DFT results

formula  functional  remark  result
decomposition of surface-bound CH₂CCH₂ to surface-bound CH₂CCH and hydrogen adatom on Mo(321)  RPBE//rev-vdW-DF2  -  ETS − EIS, with the adsorbed reactant as initial state 0.41 eV; energy of the activated complex relative to the reactant in the gas phase -1.45 eV
decomposition of surface-bound CH₂CCHC to surface-bound CHCCHC and hydrogen adatom on Ru(0001)  r²SCAN+rVV10//rev-vdW-DF2  the same calculation in rev-vdW-DF2 missed its lab check  ETS − EIS, with the adsorbed reactant as initial state 0.40 eV
SiN(CH₃)₂* dissociation to N(CH₃)₂* and Si* on NiSi(111) with mixed Ni/Si termination  optB88-vdW//rev-vdW-DF2  the same calculation in rev-vdW-DF2 missed its lab check  ETS − EIS, with the adsorbed reactant as initial state 0.15 eV
decomposition of surface-bound CCCHCO to surface-bound CCHCC and oxygen adatom on Cu(111)  rev-vdW-DF2  this method missed its lab check  ETS − EIS, with the adsorbed reactant as initial state 1.92 eV